First-principles data

Task: estimate the r2SCAN+rVV10 result for a (111)-oriented surface of cubic Sr6Sn2NF [#225].
Answer: surface energy 0.75 J/m2

Task: estimate the r²SCAN result for CaGa2WTe6 [P1].
Answer: formation energy from the elements -0.55 eV/atom

Q: What does r²SCAN give for tetragonal Mn6Cu3Ga [#129]?
A: The largest site-resolved magnetic moment is 3.78 Bohr magnetons, the Js is 0.00 T, the Fermi-level spin polarization magnitude is 0.00 % and the lowest energy among non-FM spin configurations, referenced to FM is -237 meV per magnetic atom.

Q: What does r²SCAN give for La3O4F [R-3m]?
A: The formation energy from the elements is -3.82 eV/atom.